When the reaction [CH3O3S]* + Ru(tmm)(CO)3 → [CH3O3S]Ru(tmm)(CO)2* + CO (Ru(tmm)(CO)3 = tricarbonyl(trimethylenemethane)ruthenium) at a full inhibitor layer of methanesulfonic acid (bound by MeSO3H + NH2* → CH3SO3* + NH3; 3.4 per nm²), less one molecule per cell, on amorphous Si3N4 with 4.3 NH2 and 4.3 NH per 100 Å² of surface (1.16 nm² cell, gas at 10 Pa) is calculated with transition-state theory on HSE06-D3(BJ)//r2SCAN+rVV10 (remark: not checked against measurements; an unconfirmed saddle; its edge-sharing tetrahedra may be unusually reactive; one patch of a glass that a learned potential made; the slab has a lower form; with estimated vibrations), the log10 of the net rate per site in s⁻¹, ignoring competing reactions (150 °C) is -15.5, the log10 of the net rate per site in s⁻¹, ignoring competing reactions (250 °C) is -12.6 and the log10 of the net rate per site in s⁻¹, ignoring competing reactions (350 °C) is -10.6.